First-principles data

Compound & Symmetry & Functional & Remark & Energy of mixing from MnFe2Co2 and MnFe2Ni2 in the R-3m structure [meV/atom] \\
\hline
Mn$_{3}$Fe$_{6}$CoNi$_{5}$ & Cm & r2SCAN meta-GGA & doubtful & 3.075 \\